{"formula": "N2S3Cl2", "sg": "P2_1", "case": "sheet, 3 layers", "xc": "r2SCAN+D4", "calculated direct band gap [eV]": 1.434}
{"formula": "GaAl2B2As5(11-20)", "sg": "R3m", "case": "7.5 Å film", "xc": "PBEsol", "calculated direct band gap [eV]": 0.977}
{"formula": "Cs3ClBr2(10-10)", "sg": "P-3m1", "case": "13.0 Å film", "xc": "PBEsol", "calculated direct band gap [eV]": 3.171}
{"formula": "Ga4Se3S", "sg": "C2/m", "case": "sheet, 3 layers", "xc": "PBEsol+D3(BJ)", "calculated direct band gap [eV]": 1.434}
{"formula": "LiVF6", "sg": "C2/m", "case": "(100) surface, 11.3 Å film", "xc": "HSE06", "calculated direct band gap [eV]": 4.689}
{"formula": "lanthanum oxide LaO2", "sg": "C2/m", "xc": "r2SCAN+rVV10+SOC", "calculated direct band gap [eV]": 4.190}
{"formula": "AgNCO", "sg": "P2_1/m", "xc": "r2SCAN+D3(BJ)", "calculated direct band gap [eV]": 3.485}
{"formula": "KCdBiCl6", "sg": "P312", "case": "(11-20) surface, 3.5 Å film", "xc": "HSE06", "calculated direct band gap [eV]": 3.956}